{"compound": "B2 VRu", "space_group": "Pm-3m", "method": "optB88-vdW", "density of states N(E) averaged over approximately E_F ± 0.4 eV [states/eV per atom]": 1.706}
{"compound": "Hf2Nb4CN5", "space_group": "P3m1", "system": "neutral antisite N on the C sublattice (NC), supercell size: 48 atoms", "method": "r2SCAN+SOC", "density of states N(E) averaged over approximately E_F ± 0.4 eV [states/eV per atom]": 0.287}
{"compound": "ScRh6As4", "space_group": "P-6m2", "system": "neutral As vacancy (9-fold site), 33-atom cell", "method": "HSE06", "remark": "doubtful: the average over energy may be far from the value at the Fermi level itself, and can even change the other way", "density of states N(E) averaged over approximately E_F ± 0.4 eV [states/eV per atom]": 0.362}
{"compound": "La4AgAl", "space_group": "P4/mmm", "method": "HSE03", "density of states N(E) averaged over approximately E_F ± 0.4 eV [states/eV per atom]": 1.031}